At the r2SCAN meta-GGA level, barium aluminum germanide (Ba3Al2Ge3) [Cmcm] shows a density of 4.44 g/cm³, a cohesive energy per atom of 3.68 eV per atom and an electronic density of states at the Fermi level N(EF) of 0.20 per eV per atom.
At the r²SCAN+U level, lithium manganese oxide (Li5Mn3O8) [P1] shows a density of 4.05 g/cm³ and an energy relative to competing phases of 27 meV atom⁻¹.
At the DFT (PBE) level, intermetallic HfZnGa3 [P4/mmm] shows a density of 8.56 g/cm³, a cohesive energy per atom of 3.36 eV per atom and an electronic density of states at the Fermi level N(EF) of 0.31 per eV per atom.
According to r²SCAN+rVV10, CsCu2Br3 [Cmcm] has a density of 4.96 g/cm³, an energy relative to competing phases of 1 meV atom⁻¹ and a cohesive energy per atom of 3.18 eV per atom.
According to r²SCAN+U, CaMnTeO6 [P312] has a density of 4.74 g/cm³ and an energy relative to competing phases of -67 meV atom⁻¹.
According to r²SCAN+rVV10, manganese iron selenide (MnFeSe2) [Cm] has a density of 4.79 g/cm³, an energy relative to competing phases of 94 meV atom⁻¹ and a cohesive energy per atom of 4.01 eV per atom.
At the r²SCAN+U+rVV10 level, potassium manganese oxide (KMnO2) [C2/m] shows a density of 4.09 g/cm³.
According to r²SCAN+rVV10, rubidium beryllium oxide (Rb2Be2O3) [Pnma] has a density of 3.67 g/cm³, an energy relative to competing phases of 5 meV atom⁻¹ and a cohesive energy per atom of 4.88 eV per atom.
At the r²SCAN+U level, lead iron oxide (PbFe2O4) [Ama2] shows a density of 5.84 g/cm³ and an energy relative to competing phases of 46 meV atom⁻¹.
At the r²SCAN+rVV10 level, Al(OH)F2·H2O [C2/m] shows a density of 2.61 g/cm³, an energy relative to competing phases of 32 meV atom⁻¹ and a cohesive energy per atom of 4.52 eV per atom.
According to DFT (PBE), intermetallic ScFe6Sn6 [P6/mmm] has a density of 8.17 g/cm³, an energy relative to competing phases of 9 meV atom⁻¹, a cohesive energy per atom of 4.15 eV per atom and an electronic density of states at the Fermi level N(EF) of 0.54 per eV per atom.
According to r2SCAN meta-GGA, intermetallic ThTl2In [P4/mmm] has a density of 11.50 g/cm³, a cohesive energy per atom of 3.42 eV per atom and an electronic density of states at the Fermi level N(EF) of 0.631 per eV per atom.